Simulation summary

1. amorphous form of In2O3, O atom (bonded to 4 In at 2.09 to 2.45 Å), defect-free, quenched sample 7: HSE06 on r²SCAN geometries (remark: such values missed their lab check; a learned potential made the glass; the sign means little, as η is near 1) quadrupole coupling C_Q of ¹⁷O -2.94 MHz
2. alpha-cristobalite SiO2 (101) surface, single silanol coverage 4.9 /nm², reaction O-Ga(NMe2)2* + H → O-Ga(NMe2)(NMeCH2)* + H2 (hydrogen abstraction by a radical; following O-H* + Ga(NMe2)3 → O-Ga(NMe2)2* + HNMe2; the grafted Ga is bonded to one O and one OH of the surface), 1.63 nm² cell: rev-vdW-DF2//r²SCAN+rVV10 (remark: not checked against measurements; includes a rearrangement after desorption) desorption energy of the gaseous product -0.14 eV
3. gaseous Hf(SiCl3)(NMe2)3, name: tris(dimethylamido)(trichlorosilyl)hafnium: ωB97X-D3(BJ) Hirshfeld charge on the Hf atom 0.59 e, Hirshfeld charge on the trichlorosilyl ligand -0.30 e, Hirshfeld charge on each dimethylamido ligand -0.10 e
4. W diffusion along the Σ3 (112)[1-10] symmetric tilt grain boundary in fcc Rh: r²SCAN (remark: this method missed its lab check) segregation energy from its most stable site in bulk Rh (negative if bound) -0.06 eV
5. amorphous Ga-Zn oxide (Ga:Zn = 5:1), O atom (bonded to 3 Ga; 2.71 Å from the defect) at an O vacancy holding two H (charge +2; as one H on metal and a hydroxyl; the missing O was bonded to 2 Ga and 1 Zn; nearest metals Ga at 1.8 Å, Ga at 2.1 Å, Zn at 2.5 Å, Ga at 2.9 Å and Ga at 3.1 Å): HSE06 on r²SCAN geometries (remark: such values missed their lab check; a learned potential made the glass) quadrupole coupling C_Q of ¹⁷O 6.00 MHz
6. cubic NiAl (Pm-3m), random substitution of aluminum by vanadium, 2.8 per 100 lattice sites, or 6% of the Al sites, begun with parallel moments: GGA-PBEsol shortest distance from V to the nearest V 2.78 Å, shortest distance from V to the nearest Al 2.85 Å, shortest distance from V to the nearest Ni 2.43 Å, shortest distance from Al to the nearest Al 2.84 Å, shortest distance from Al to the nearest Ni 2.45 Å, shortest distance from Ni to the nearest Ni 2.74 Å
7. rhombohedral BaTiO3 (R3m), substitutional antimony impurity at the titanium site: DD-RSH-CAM (remark: this charge state isn't settled) distance from the Sb atom to its nearest neighbour, O (charge +1) 1.97 Å, displacement of the Sb atom from the lattice site (charge +1) 0.18 Å, distance from the Sb atom to its nearest neighbour, O (charge 0) 1.96 Å, displacement of the Sb atom from the lattice site (charge 0) 0.19 Å, distance from the Sb atom to its nearest neighbour, O (charge -1) 2.02 Å, displacement of the Sb atom from the lattice site (charge -1) 0.19 Å
8. TiO2-terminated (001) face of tetragonal SrTiO3, bare to begin with, after each of 2.5 O per nm² is replaced by 2 F, 1.21 nm² cell: HSE06//r²SCAN+rVV10 shift of the vacuum level from the unmodified surface (against the potential deep in the slab) 1.21 eV